DFT results

[DFT-PBEsol] cubic MgScCu2 (Fm-3m), +2% biaxial strain parallel to (111): atomic volume = 16.1 Å3/atom